Calculated properties

Formula, Space group, System, Theory, Isotropic ¹⁴N hyperfine coupling a [MHz], Axial ¹⁴N hyperfine coupling b (A∥ = a + 2b) [MHz], Net spin on the atom (in its Voronoi cell) [electrons]
wurtzite AlN, P63mc, "Hf on Al's site next to Mg on Al's site, charge -1, spin 1/2, about Cs symmetry, nucleus: N with 4 Al at 1.87 to 1.90 Å, 3.55 Å from the atom with the most spin", PBEsol on HSE06 geometries, 27.5, 1.19, 0.041